Simulation summary

r²SCAN gives silicon incorporated on the oxygen sublattice in yttrium aluminum garnet (Y3Al5O12) an unpaired electron count at charge +6 of 0.0, an unpaired electron count at charge +4 of 0.0, an unpaired electron count at charge +2 of 0.0, an unpaired electron count at charge 0 of 0.0, an unpaired electron count at charge -1 of 1 and an unpaired electron count at charge -2 of 0.0.

optB88-vdW//rev-vdW-DF2 predicts that the reaction MoCp(CO)2(NO)* → MoCp(CO)(NO)* + CO* on Mo(110) precovered with 1.1 (Cp) per nm² (simulation cell of 1.75 nm² in the surface plane) (remark: the same calculation in rev-vdW-DF2 missed its lab check on clean surfaces' barriers; the barrier may be too high, as the path starts above the reactants' lowest state) has a transition-state energy referenced to the vapour-phase reactant of -5.35 eV.

RPBE on rescaled r2SCAN geometries predicts that a free-standing 2.97 nm thick (101) film of WSi2 (space group I4/mmm) (30 atomic layers, both faces Si-terminated and cut 0.99 Å above the next W layer, 300 K, current along [1-1-1]) (remark: not checked against measurements) has a ballistic conductance per unit width G/W of 9.29 G₀/nm, a specific ballistic conductance Gb/A of 0.240 ×10¹⁵ S/m², a ballistic conductance per unit area normalised by its bulk value of 1.51 and a CRTA conductivity divided by the bulk value at identical τ of 0.691.

r²SCAN predicts that non-polar orthorhombic (Pbcn) HfO2 with W on 6.25% of the cation sites and compensating vacancies on 3.12% of the cation sites (stress-free, one quasi-random Hf29W2O64 cell) (remark: not checked against measurements) has a shortest lattice parameter of the pseudocubic cell of 4.903 angstrom, an intermediate pseudocubic lattice constant of 5.201 angstrom and a largest of the three pseudocubic cell lengths of 5.723 angstrom.

r²SCAN predicts that Cu substituting for Al at the Σ3 (112)[1-10] symmetric tilt grain boundary in L12 Al3Sc (solute concentration per unit boundary area: 1.22 nm⁻²) (remark: the solute's site lies off the boundary plane) has a shortest Cu–Al interatomic distance of 2.56 angstrom, a shortest Cu–Sc interatomic distance of 2.79 angstrom, a net Bader charge of the Cu solute atom of -1.19 e and a dilation normal to the GB plane relative to the clean GB of -0.06 angstrom.

DD-PBE0 on r2SCAN+rVV10 geometries gives rock-salt MgO with 2 Be for Mg in 16 formula units (one quasi-random cell, (001) film clamped to the lattice of NbN, space group P1) (remark: not checked against measurements) a calculated band gap of 7.12 eV.

DD-PBE0 gives a-In-Ga-Zn-O (In:Ga:Zn = 2:1:1) containing an O_i defect (at a site where it rests at charge 0 as a peroxide ion, with O bonded to In at 2.25 Å, In at 2.38 Å, In at 2.43 Å, and O bonded to In at 2.27 Å, Ga at 2.34 Å, In at 2.47 Å) (remark: a learned potential made the glass; not checked against measurements, and a related check on crystals missed; a single hole may be bound too weakly; one site in one model; includes a lasting rearrangement of the glass) a (0/1-) level's depth below the conduction band minimum of 0.90 eV, a (1-/2-) level's depth below the conduction band minimum of 1.38 eV, a (0/1-) level relative to the valence band maximum of 2.30 eV and a (1-/2-) level relative to the valence band maximum of 1.83 eV.

LAK ΔSCF on r2SCAN geometries gives an O atom (of a hydroxyl; neighbours In at 2.10 Å (which has 6 O), In at 2.23 Å (4 O); H at 0.974 Å; 0.97 Å from the defect) at interstitial H (charge -1; as a hydroxyl; nearest metals In at 2.6 Å, In at 2.7 Å, In at 2.9 Å, Ga at 3.1 Å and In at 3.3 Å) in amorphous InGaZnO4 of low density (5.53 g/cm³) (remark: a learned potential made the glass; metals trap two of the electrons, and in HSE06 such forms are almost never as stable as charge +1; without the cell's charged background, about 0.2 eV higher per unit of positive charge) an O 1s core-level binding energy shift relative to the O average in the defect-free film of 0.47 eV.

r²SCAN predicts that a single O2 molecule in an interstitial position in amorphous 2:1 Ga-Zn oxide (charge 0, as a triplet O2 molecule, with O bonded to Zn at 2.34 Å, Zn at 2.48 Å, and O bonded to Zn at 2.37 Å) (remark: a learned potential made the glass) has a d_O–O of 1.226 angstrom, a highest harmonic wavenumber of the defect with the host atoms frozen of 1413 cm⁻¹ and a ⟨q_Bader⟩ of those O atoms of -0.11 e.

HSE06 on r2SCAN geometries predicts that beryllium-doped InP (F-43m) with a dopant concentration of 7.3×10²⁰ atoms/cm³ (3.7% of the indium replaced) (periodically arranged neutral impurities, cell dimensions from r2SCAN+rVV10 for the undoped crystal, no spin-orbit interaction) (remark: not checked against measurements) has a VBM energy of the doped crystal relative to the pristine VBM, after alignment at the host cores of 0.067 eV, a remaining spectral weight at the top of the valence band of 98 %, a Be character at the top of the valence band of 0.4 %, a doping-induced conduction band edge shift (aligned at the host cores) of 0.056 eV, an unfolded spectral weight of the conduction band minimum of 100 % and a Be character of the CBM of 0.8 %.

r2SCAN+rVV10 gives a freestanding (-111)-oriented monoclinic ZrO2 (P21/c) thin film with a thickness of 5 cation layers (5 H2O adsorbed on each surface per 44 Å² cell) (remark: not checked against measurements) a surface stress fxx (x along the 6.76 Å cell edge, tensile > 0) of 0.93 N/m, a surface stress f⊥ (perpendicular to the 6.76 Å cell edge, positive for tension) of 0.95 N/m and an absolute value of the shear surface stress τxy with x parallel to the 6.76 Å lattice vector of 0.13 N/m.

r2SCAN with HSE06 band edges gives bromine incorporated on the arsenic sublattice in Al1 As1 a ZPL (h⁺ capture at q = +1) of 1.58 eV, a Franck–Condon shift for hole capture at charge +1 of 0.49 eV, a mean phonon energy Eph for capture of a hole by the +1 charge state of 27 meV, a lower-bound Huang-Rhys factor for capture of a hole by the defect with charge +1 of 18.1, a classical hole capture barrier (q = +1) of 0.62 eV and an emission linewidth at 300 K for hole capture by the +1 charge state of 0.39 eV.

ωB97M-V/SMD//B3LYP-D4 predicts that the transition state in the aqueous cleavage of the Zn-O bond of Zn(OH)(H2O)2-OZn(OH)(H2O)2 (a cluster model of an oxide of In, Ga, Zn or Sn, such as IGZO or ITO) by water (helped by NH3) (3 further explicit waters, etchant at 1 mol/L, hydrolysis; at this point: Zn-O breaks) has an IAO partial charge of the central Zn of 1.53 e and a leaving O atom charge (IAO) of -1.12 e.

PBE0-D3(BJ) gives gaseous TaI5 a shortest center-to-ligand Ta-I distance of 2.639 angstrom, a longest tantalum-iodine distance from centre to ligand of 2.693 angstrom, an IAO charge on the central Ta of 0.79 e and a central-atom Ta charge from Bader charge analysis of 1.96 e.

harmonic transition-state theory on optB88-vdW//rev-vdW-DF2 predicts that the step RhH* + H* ⟶ H2* + Rh* on the Rh(111) slab (remark: the same calculation in rev-vdW-DF2 missed its lab check on barriers) has a log10 of the forward rate constant in s⁻¹ at 200 °C, per site at unit coverages of 6.8, a log10 of the forward rate constant in s⁻¹ at 300 °C, per site at unit coverages of 8.1, a log10 of the forward rate constant in s⁻¹ at 400 °C, per site at unit coverages of 9.0 and a lg(k_rev/s⁻¹) at 300 °C, site-normalised, unit coverages of 12.7.

DLPNO-CCSD(T)/CBS//B3LYP-D4 plus ωB97M-V/SMD solvation gives aqueous-phase HF attack cleaving the B–O linkage of a B(OH)2-OSi(OH)3 cluster representing borosilicate glass (plus 3 explicit H2O, etchant conc. 1 M, proceeding associatively) (remark: this method missed its lab check; the change with temperature is unreliable) a per-bond log10 TST rate (rate in s⁻¹) for 1 M etchant at T = 80 °C of 2.3.

a collision-limit estimate on r2SCAN-D4//PBE0-D3(BJ) gives the gas-phase reaction BiCl2(NH2) → BiCl2 + NH2 (remark: not checked against measurements) a log10 of the upper limit to the high-pressure-limit rate constant (s⁻¹) at 200 °C of -7.0, a log10 of the upper limit to the high-pressure-limit rate constant (s⁻¹) at 300 °C of -2.7 and a log10 of the upper limit to the high-pressure-limit rate constant (s⁻¹) at 400 °C of 0.3.

r2SCAN+rVV10 predicts that one Cr atom on free-standing monolayer 1T-TiS2 with one S vacancy in the upper face (where it lands from above) (remark: this method missed its lab check) has a z (mid-plane of the sheet = 0) of 2.11 angstrom.

transition-state theory on r2SCAN-D4//PBE0-D3(BJ) predicts that the gas-phase reaction Ge(dmamp)2 + H2O → Ge(OH)(dmamp) + Hdmamp (dmamp: 1-dimethylamino-2-methyl-2-propoxo) (remark: not checked against measurements; the barrier from the reactants' complex may be much higher) has a decadic logarithm of the rate per molecule (s⁻¹) at T = 200 °C with 100 Pa of the co-reactant of -3.5, a decadic logarithm of the rate per molecule (s⁻¹) at T = 300 °C with 100 Pa of the co-reactant of -2.5 and a decadic logarithm of the rate per molecule (s⁻¹) at T = 400 °C with 100 Pa of the co-reactant of -1.9.

PBEsol on rescaled r2SCAN geometries gives a freestanding 0.42-nm-thick (110)-oriented thin film of Al1 Ir1 (space group Pm-3m, cubic) (2 monolayers, 300 K, transport along [001]) (remark: not checked against measurements) a ballistic conductance per unit width G/W of 5.68 G₀/nm, a specific ballistic conductance Gb/A of 1.04 ×10¹⁵ S/m², a ballistic conductance per unit area normalised by its bulk value of 3.04 and a CRTA conductivity divided by the bulk value at identical τ of 2.10.

scalar-relativistic r2SCAN predicts that the Li + Au system (two neutral atoms in free space) (unrestricted formalism, lowest electronic state obtained) has a 2M_S at R = 1.5 Å of 0.00, a 2M_S at R = 1.6 Å of 0.00 and a 2M_S at R = 1.8 Å of 0.00.

ωB97X-D3(BJ) gives the gas-phase reaction between Zn(CH3)2 and OH yielding Zn(CH2)(CH3) and H2O by abstraction a C–H bond distance (reacting bond, first reactant) of 1.10 angstrom, a MBO(C–H) for the reacting bond in the first reactant of 0.96, a Hirshfeld partial charge on the Zn atom of the first reactant of 0.48 e and a Hirshfeld charge q(C) at the first reactant's reaction site of -0.32 e.

binary-encounter-Bethe (BEB) theory on Hartree-Fock orbitals with an ωB97M-V threshold predicts that gaseous Ag(NH3) (name: amminesilver) (remark: not checked against measurements; Hartree-Fock's electronic state may differ from DFT's) has a total electron ionization cross section at 8 eV of 1.03 Å², a total electron ionization cross section at 10 eV of 1.75 Å², a total electron ionization cross section at 12 eV of 2.27 Å², a total electron ionization cross section at 15 eV of 3.19 Å², a total electron ionization cross section at 20 eV of 4.78 Å² and a total electron ionization cross section at 30 eV of 6.94 Å².

ωB97M-V//ωB97X-D3(BJ) predicts that gaseous HfCl2(OCH2CF3) (name: dichloro(2,2,2-trifluoroethoxo)hafnium) (remark: not checked against measurements) has an adiabatic EA of 1.21 eV.